DFT results

spinel S₂Ti was studied in DFT-r2SCAN, where its bulk modulus equals 54 GPa. Experiment gives S2Ti (P-3m1) a bulk modulus of 45.9 GPa.
Mn₂ZrF₈·6H₂O in C2/c was studied in r2SCAN+U+rVV10, where its electrons per atom (filled shells, Mn 3d) equals 5.1, its band centre from the valence band top (filled shells, Mn 3d) equals -1.79 eV, its electrons per atom (filled shells, Zr 4d) equals 1.5, its band centre from the valence band top (filled shells, Zr 4d) equals -5.36 eV, its electrons per atom (filled shells, O 2p) equals 5.1 and its band centre from the valence band top (filled shells, O 2p) equals -4.95 eV.
Ga₃Nb₄Ta in I4/mcm was studied in DFT-r2SCAN, where its nearest neighbours (Ga–Ga) equals 2.55 Å, its nearest neighbours (Ta–Ta) equals 2.55 Å, its nearest neighbours (Ta–Ga) equals 2.71 Å and its nearest neighbours (Nb–Ga) equals 2.73 Å.
Within r2SCAN+rVV10, FRhSe in C2/m is found to have a volume of 16.7 Å³ per atom.
C₅H₅BrCuIN₂ in P2₁/c was studied in r2SCAN+rVV10 shifted to the HSE06 gap, where its refractive index at 589 nm (along b) equals 1.97, its refractive index at 589 nm (at 11° from a) equals 2.03 and its refractive index at 589 nm (at 18° from c) equals 2.16.
Sc2NbRh5B2 in P4/mbm was studied in DFT-r2SCAN, where its unscreened plasma energy of free electrons equals 3.89 eV, its least unscreened plasma energy over polarisations equals 1.94 eV, its lowest plasmon equals 20.52 eV, its sunlight absorbed by an opaque piece equals 45 %, its daylight through a 10 nm film equals 20 % and its width of hyperbolic range equals 0.00 eV.
Within r2SCAN+U, Mn₃O₁₃P₃Sr in P2₁/m is found to have a hole mass (along b) of 2.4 m_e and a hole mass (along a) of 7.6 m_e.
Within DFT-r2SCAN, CoFePt₂ in Cmmm is found to have a density of 15.3 g/cm³.